Computed values

Task: estimate the DFT (r2SCAN) result for a neutral P interstitial in Ga6PSb5 (Pmm2) (24-atom cell).
Answer: max. displacement of host atoms 1.103 Å

Q: What does DFT (r2SCAN) give for the neutral H interstitial in MgNb₂S₄ (Pnnm, no. 58) (28-atom simulation cell)?
A: The max. displacement of host atoms is 0.058 Å.

Q: What does DFT (r2SCAN) give for the neutral N self-interstitial in HfZrTi₄N₆ (P3m1, no. 156) (48-atom simulation cell)?
A: The max. displacement of host atoms is 0.664 Å.

Task: estimate the DFT (r2SCAN) result for the neutral Cs self-interstitial in Cs₂SrPb₂Se₄ (C2/m, no. 12) (27-atom simulation cell).
Answer: max. displacement of host atoms 0.744 Å